Simulation summary

- ZnAl4TcS8 [R-3m]: r2SCAN+rVV10 largest atom-resolved magnetic moment 0.79 μ_B, magnetization 0.05 T, magnitude of the spin polarization at the Fermi level 100 %, magnetic energy difference ΔE = E<sub>other</sub> − E<sub>FM</sub> (lowest-energy other order) 6 meV per magnetic atom
- MoS<sub>2</sub> (molybdenum disulfide) [P-3m1]: PBE density 4.30 g/cm³, decomposition energy (negative if stable) 278 meV atom⁻¹, E<sub>coh</sub> per atom 4.76 eV atom⁻¹, N(E<sub>F</sub>) 0.45 per eV per atom; vs measured: MoS2 (molybdenite, P63/mmc): density = 5.06 g/cm³; MoS2 (molybdenite-2H, P63/mmc): cohesive energy = 1488.1 kJ/mol, or 5.1411 eV per atom (298 K, enthalpy of atomisation from thermochemical data)
- NaNiSn [Cmcm]: r2SCAN density 5.27 g/cm³, E<sub>coh</sub> per atom 3.09 eV atom⁻¹, N(E<sub>F</sub>) 0.474 per eV per atom
- LiB(OH)<sub>4</sub> (lithium metaborate dihydrate) [P2<sub>1</sub>]: evGW0 from r2SCAN minimum direct band gap (evGW0) 10.04 eV